Computed values

crystal & space group & case & experimental value & theory & result \\
\hline
orthorhombic MoO₃Y & Pnma & (121)-oriented surface & - & the study of adsorption in HSE06 (starting from r2SCAN's structures) & adsorption energy of H by HSE06 -1.21 eV \\
hexagonal Au₃Y₇ & P6₃mc & - & - & DFT (r2SCAN) & volume 28.2 Å³ per atom \\
cubic Co₃Mn₅ & Im3̄m & - & - & r2SCAN+rVV10 & net magnetic moment 1.74 μB per atom \\
Cl₆Cs₂MoNa double perovskite & - & (100)-oriented surface & - & r2SCAN+U+rVV10 & surface energy 0.37 J/m² \\
orthorhombic Ga₂GeLi₂S₆ & Fdd2 & - & - & DFT (r2SCAN) & formation energy -0.94 eV per atom \\
wolframite-type nickel molybdate & P2/c & - & - & hybrid DFT (HSE06) & volume 10.6 Å³ per atom \\
MgCoAl4 & Cmcm & - & - & DFT (r2SCAN) & bulk modulus 89 GPa \\
monoclinic Rh₂Sc₃Y₂ & C2/c & - & - & DFT (r2SCAN) & formation energy -0.61 eV per atom \\
Hf3Se2 & P63/mmc & (0001) surface & - & r2SCAN+D4 & surface energy 1.48 J/m² \\
monoclinic CdSe₃Zn₂ & Cc & - & - & r2SCAN+rVV10 & density 5.47 g/cm³; energy above competing phases 6 meV/atom; cohesive energy 2.91 eV/atom \\
orthorhombic Al₄Bi₂O₉ & Pbam & - & density 6220 kg/m³ & DFT (r2SCAN) & density 6.21 g/cm³; energy above competing phases -27 meV/atom; cohesive energy 5.63 eV/atom \\
monoclinic Ag₂CdS₂Se₂Sn & Pc & - & - & r2SCAN+rVV10 & formation energy -0.42 eV per atom \\